Calculated properties

| compound | system | functional | remark | result |
|---|---|---|---|---|
| amorphous oxide with a metal composition of In:Ga:Zn = 3:1:1 | O atom (bonded to 2 In and 1 Ga; 3.18 Å from the defect) at interstitial H (charge +1; as a hydroxyl; nearest metals Zn at 2.2 Å, In at 2.4 Å, In at 2.6 Å, Ga at 2.6 Å and In at 2.9 Å) | r2SCAN | such values missed their lab check; a learned potential made the glass | quadrupole coupling C_Q of ¹⁷O 5.74 MHz; field-gradient asymmetry η 0.60 |
| Ga-Zn-O in the amorphous phase (Ga:Zn at. ratio 1:5) | O atom (bonded to 1 Ga and 3 Zn; 2.99 Å from the defect) at an O vacancy (charge 0; the missing O was bonded to 1 Ga and 2 Zn; nearest metals Ga at 1.5 Å, Zn at 1.5 Å, Zn at 1.8 Å, Ga at 3.1 Å and Zn at 3.2 Å) | r2SCAN | such values missed their lab check; a learned potential made the glass | quadrupole coupling C_Q of ¹⁷O -1.49 MHz; field-gradient asymmetry η 0.49 |
| amorphous oxide with a metal composition of In:Ga:Zn = 2:1:2 | O atom (bonded to 3 In and 1 Zn; 3.00 Å from the defect) at interstitial H (charge +1; as a hydroxyl; nearest metals Zn at 2.5 Å, In at 2.6 Å, In at 2.7 Å, Zn at 2.9 Å and In at 3.1 Å) | r2SCAN | such values missed their lab check; a learned potential made the glass; the sign means little, as η is near 1 | quadrupole coupling C_Q of ¹⁷O -3.14 MHz; field-gradient asymmetry η 0.96 |
| amorphous In-Zn oxide (In:Zn = 2:1) | O atom (bonded to 3 In at 2.12 to 2.18 Å), defect-free, quenched sample 5 | HSE06 on r2SCAN geometries | such values missed their lab check; a learned potential made the glass | quadrupole coupling C_Q of ¹⁷O 3.20 MHz |
| amorphous In2O3 (a-In2O3) | O atom (bonded to 3 In; to 4 In without the defect; 2.04 Å from the defect) at interstitial H (charge -1; as a hydroxyl; nearest metals In at 2.5 Å, In at 2.6 Å, In at 2.6 Å, In at 2.7 Å and In at 3.0 Å) | HSE06 on r2SCAN geometries | such values missed their lab check; a learned potential made the glass; it may ionize in a larger cell; metals trap two of the electrons, and in HSE06 such forms are almost never as stable as charge +1; includes a lasting rearrangement of the glass; the sign means little, as η is near 1 | quadrupole coupling C_Q of ¹⁷O 4.39 MHz |
| amorphous oxide with a metal composition of In:Ga:Zn = 2:1:1 | O atom (bonded to 1 In, 1 Ga and 1 Zn; 2.51 Å from the defect) at an O vacancy holding one H (charge +1; as H on metal; the missing O was bonded to 1 In and 2 Ga; nearest metals Ga at 1.7 Å, Ga at 2.2 Å, In at 2.3 Å, In at 3.0 Å and Zn at 3.4 Å) | LAK on r2SCAN geometries | such values missed their lab check; a learned potential made the glass | quadrupole coupling C_Q of ¹⁷O -2.88 MHz |
| amorphous oxide with a metal composition of In:Ga:Zn = 4:1:1 | O atom (bonded to 1 In, 1 Ga and 1 Zn; 3.58 Å from the defect) at an O vacancy holding one H (charge +1; as H on metal; the missing O was bonded to 2 In, 1 Ga and 1 Zn; nearest metals Ga at 1.9 Å, In at 2.3 Å, Zn at 2.5 Å, In at 2.7 Å and In at 3.9 Å) | LAK on r2SCAN geometries | such values missed their lab check; a learned potential made the glass | quadrupole coupling C_Q of ¹⁷O 4.49 MHz |
| Ga-Zn-O in the amorphous phase (Ga:Zn at. ratio 5:1) | O atom (bonded to 3 Ga; 3.24 Å from the defect) at an O vacancy (charge 0; the missing O was bonded to 3 Ga; nearest metals Ga at 1.5 Å, Ga at 1.6 Å, Ga at 2.1 Å, Ga at 3.6 Å and Ga at 3.7 Å) | LAK on r2SCAN geometries | such values missed their lab check; a learned potential made the glass | quadrupole coupling C_Q of ¹⁷O 5.20 MHz |
| In-Zn-O in the amorphous phase (In:Zn at. ratio 1:2) | O atom (bonded to 4 Zn; 3.79 Å from the defect) at an O vacancy (charge 0; the missing O was bonded to 1 In and 3 Zn; nearest metals Zn at 1.6 Å, In at 1.6 Å, Zn at 2.2 Å, Zn at 2.8 Å and In at 3.3 Å) | LAK on r2SCAN geometries | such values missed their lab check; a learned potential made the glass; it may ionize in a larger cell | quadrupole coupling C_Q of ¹⁷O 1.73 MHz |
| In-Ga-O in the amorphous phase (In:Ga at. ratio 3:1) | O atom (bonded to 4 In at 2.17 to 2.25 Å), defect-free, quenched sample 7 | r2SCAN | such values missed their lab check; a learned potential made the glass; the sign means little, as η is near 1 | quadrupole coupling C_Q of ¹⁷O 1.45 MHz; field-gradient asymmetry η 0.90 |
| amorphous oxide with a metal composition of In:Ga:Zn = 1:4:1 | O atom (bonded to 2 In, 1 Ga and 1 Zn; to 1 In, 1 Ga and 1 Zn without the defect; 2.68 Å from the defect) at an O vacancy holding two H (charge +2; as one H on metal and a hydroxyl; the missing O was bonded to 1 In, 1 Ga and 2 Zn; nearest metals Zn at 1.9 Å, Zn at 2.0 Å, Ga at 2.2 Å, In at 2.4 Å and Ga at 3.5 Å) | HSE06 on r2SCAN geometries | such values missed their lab check; a learned potential made the glass; the structure isn't a minimum in HSE06; the sign means little, as η is near 1 | quadrupole coupling C_Q of ¹⁷O 4.02 MHz |
| amorphous In-Ga-Zn oxide (In:Ga:Zn = 5:1:3) | O atom (bonded to 3 In and 1 Zn; 3.84 Å from the defect) at an O vacancy (charge +2; the missing O was bonded to 2 In and 2 Zn; nearest metals In at 2.1 Å, Zn at 2.2 Å, In at 2.6 Å, Zn at 2.8 Å and In at 3.4 Å) | LAK on r2SCAN geometries | such values missed their lab check; a learned potential made the glass | quadrupole coupling C_Q of ¹⁷O -2.11 MHz |